Simulation summary

Ru(0001), with a full layer of H in fcc hollows, surface Ru atom (bonded to 2 H and 9 Ru, and to O of the adsorbate; level with the adsorbate-free surface's top heavy atom; one of 3 alike) beside reacted RuO4 (turned into HO4Ru (with H from the slab, on Ru)), coverage 0.99 per nm² by r²SCAN on r²SCAN+rVV10 geometries (remark: other products may be lower) → ground-state partial charge on Ru from Bader analysis 0.28 e, Bader atomic charge q(Ru) in the core-hole final state, hole charge counted -0.04 e, spread of initial-state Ru 3d5/2 binding-energy shifts over like sites (maximum minus minimum) 0.07 eV